DFT results

| Formula | Space group | System | expt. | Functional | Remark | Result |
|---|---|---|---|---|---|---|
| alpha-Al2O3 | - | vacancy–fluorine defect pair (Vac_Al–F_O) | - | PBE0 | the host may rearrange around F_O–v_Al(+1); v_Al can rearrange into a lower defect | binding energy (positive if they attract) (F_O(+1) + v_Al(0) → F_O–v_Al(+1)) 1.17 eV |
| (20-1) monoclinic Ba2Pd(AsO4)2 surface | No. 12 | Ba-terminated, with O beneath, from the bulk band edges | - | DFT (r2SCAN) | - | ionization energy 4.55 eV |
| cubic PtBi2 | - | dilute limit of Mn doping | - | r2SCAN+rVV10 | it replaces Pt; with a chemical potential of -0.8 eV for the replaced atom | heat of solution from its element 0.39 eV |
| (10-11) ilmenite-type ZnSiO3 surface | No. 148 | O-terminated, with Si beneath | - | DFT (r2SCAN) | - | surface energy 1.10 J/m2 |
| Cu2Al2TeS3 | C2 | (11-1) surface, ending in Cu over 2 S, from the bulk band edges | - | hybrid DFT (HSE06) | - | ionization energy 6.27 eV |
| (010) orthorhombic LaP3O9 surface | No. 20 | terminated by 2 O, with 2 P beneath, from the bulk band edges | - | hybrid DFT (HSE06) | - | electron affinity 3.71 eV |
| GdCoC | P42/mmc | (101) surface, ending in half a plane of Co over Gd | - | DFT (r2SCAN) | - | work function 2.90 eV |
| triclinic Ag10Si3S11 | No. 2 | fluorine atom occupying a sulfur lattice site (F_S), crystallographic site 2i, (x, y, z) = (0.28, 0.16, 0.61) | - | r2SCAN with HSE06 band edges | - | zero phonon line (hole capture at charge -1) 1.35 eV; relaxation energy (hole capture at charge -1) 0.46 eV; mean phonon energy (hole capture at charge -1) 20 meV; classical barrier to nonradiative capture (hole capture at charge -1) 0.43 eV; emission peak if radiative (hole capture at charge -1) 0.89 eV; emission width at 300 K (hole capture at charge -1) 0.37 eV |
| (101) triclinic Sc(NH3)Br3 surface | No. 2 | H-terminated, with H and Br beneath | - | r2SCAN+rVV10 | - | tensile surface stress averaged over directions 0.0 N/m |
| (10-11) hexagonal WC surface | No. 187 | W-terminated, with C beneath | WC (P-6m2): work function = 3.6 eV (298 K) | DFT (r2SCAN) | - | work function 4.09 eV |
| triclinic Hf3ZrO8 | No. 2 | hafnium-on-zirconium antisite (Hf_Zr), growth conditions giving the lowest defect formation energy | - | r2SCAN with HSE06 band edges | further charges may be stable; Its formation energy is below zero at every Fermi level, so either the crystal takes up this defect in bulk, or a competing phase that would limit it isn't listed | formation energy with Fermi level at valence band top (charge 0) -0.19 eV |
| triclinic Sc11Nb3O24 | No. 1 | erbium atom occupying a scandium lattice site (Er_Sc), under growth conditions most conducive to the defect, on the 1a site at (0.18, 0.36, 0.88) | - | r2SCAN with HSE06 band edges | further charges may be stable | formation energy with Fermi level in mid gap 0.53 eV |
| BaSrAg2Te2F2 | P4mm | K on Ba's site, in the growth that favours it most | - | r2SCAN with HSE06 band edges | - | formation energy with Fermi level at valence band top (charge 0) 0.64 eV; formation energy with Fermi level at valence band top (charge -1) 0.71 eV |
| polar orthorhombic HfO2 | No. 29 | indium atom occupying a hafnium lattice site (In_Hf) | - | r2SCAN with HSE06 band edges | further charges may be stable | unpaired electrons (charge +1) 0.00; unpaired electrons (charge 0) 1; unpaired electrons (charge -1) 0.00 |
| (010) triclinic C10H18Cu2N4O10 surface | No. 2 | terminated by a half-occupied layer of H, with O, 2 H, a half-occupied layer of H and NO beneath | - | r2SCAN+rVV10 | - | cleavage energy 34.5 meV/Å²; tensile surface stress averaged over directions 0.0 N/m |
| tetragonal Cu2InAlS4 | No. 82 | magnesium atom occupying a copper lattice site (Mg_Cu), Wyckoff 2c, x = 0, y = 0.5, z = 0.25, in the chemical potential limit that most favors the defect | - | r2SCAN with HSE06 band edges | - | formation energy with Fermi level in mid gap 0.35 eV |
| tetragonal CdZn4O5 | No. 119 | fluorine atom occupying an oxygen lattice site (F_O), 4f position, fractional coordinates 0, 0.5, 0.06 | - | r2SCAN with HSE06 band edges | - | transition level above valence band (+1/0) 1.86 eV; transition level below conduction band (+1/0) 0.02 eV |
| (10-14) rhombohedral RbYbO2 surface | No. 166 | O-terminated, with RbYb beneath | - | DFT (r2SCAN) | - | outer atoms move out from slab middle (O) -0.14 Å |
| CuMg2InSe4 | Cm | (001) surface, ending in Mg over Se, from the bulk band edges | - | hybrid DFT (HSE06) | - | ionization energy 4.95 eV |
| (111) Heusler MgNi2In surface | - | terminated by a half-occupied layer of Mg, with Ni beneath | - | DFT (r2SCAN) | - | outer atoms move out from slab middle (Mg) -0.08 Å |
| (110) tetragonal Ba2CuGe2O7 surface | No. 113 | GeO-terminated, with 2 O beneath, from the bulk band edges | - | hybrid DFT (HSE06) | - | electron affinity 3.26 eV |
| (100) tetragonal HfCuSiAs surface | No. 129 | HfCuSiAs-terminated, with HfCuSiAs beneath | - | DFT (r2SCAN) | - | work function 4.54 eV |
| (01-1) triclinic MgS2O7 surface | No. 2 | O-terminated, with S and O beneath, from the bulk band edges | - | DFT (r2SCAN) | - | ionization energy 9.65 eV |
| wurtzite GaN | - | zinc–lithium defect pair (Zn_Ga–Li_Ga) | - | hybrid DFT (HSE06) | the host may rearrange around Li_Ga–Zn_Ga(0) | transition level above valence band (0/-1) 1.01 eV; transition level below conduction band (0/-1) 2.19 eV |
| orthorhombic Pt2Ge3 | No. 62 | neutral platinum vacancy defect (Vac_Pt), 4c position, (x, y, z) = (0.01, 0.25, 0.2), platinum-rich environment | - | DFT (r2SCAN) | - | unrelaxed formation energy 2.66 eV; change of net moment 0.0 μB |
| ZnGaAlTe4 | I-4 | (110) surface, ending in half a plane of GaTe2 over Te | - | r2SCAN+rVV10 | - | surface energy 0.61 J/m2 |
| C10H8Cl4O6Pb | C2/c | H vacancy, site 8f at 0.23 0.42 0.75 | - | r2SCAN+rVV10 with HSE06 band edges | - | transition level above valence band (+1/0) 2.58 eV; transition level below conduction band (+1/0) 2.09 eV; transition level above valence band (0/-1) 3.52 eV; transition level below conduction band (0/-1) 1.15 eV |
| rhombohedral ZnGaAsS | No. 160 | oxygen atom occupying an arsenic lattice site (O_As), growth conditions giving the lowest defect formation energy | - | r2SCAN with HSE06 band edges | - | formation energy with Fermi level at valence band top (charge +1) 0.82 eV; formation energy with Fermi level at valence band top (charge 0) 2.52 eV; formation energy with Fermi level at valence band top (charge -1) 3.53 eV; formation energy with Fermi level at valence band top (charge -2) 5.89 eV; formation energy with Fermi level at valence band top (charge -3) 7.57 eV |
| (001) monoclinic Er2Mo2C3 surface | No. 12 | Mo-terminated, with C beneath | - | DFT (r2SCAN) | - | outer atoms move out from slab middle (Mo) -0.15 Å |
| Mn0.5V0.5O2 | No. 62 | configurationally random alloy | - | r2SCAN+U | - | mixing energy -14.3 meV/atom; interaction parameter -0.172 eV per shared site; net spin moment 0.67 μB/atom; density 4.51 g/cm³; volume above Vegard's law 1.1 % |
| monoclinic KCu4AsS4 | No. 4 | arsenic-on-copper antisite (As_Cu), under growth conditions most conducive to the defect, on the 2a site at (0.42, 0.12, 0.87) | - | r2SCAN with HSE06 band edges | further charges may be stable | formation energy with Fermi level at valence band top (charge 0) 2.09 eV; formation energy with Fermi level at valence band top (charge -1) 3.49 eV; formation energy with Fermi level at valence band top (charge -2) 5.03 eV |
| tetragonal Ag2HgI4 | No. 111 | mercury-on-silver antisite (Hg_Ag), chemical potentials set by the host's decomposition products | - | r2SCAN+rVV10 with HSE06 band edges | further charges may be stable | formation energy with Fermi level at valence band top (charge +1) -0.72 eV; formation energy with Fermi level at valence band top (charge -1) 2.34 eV |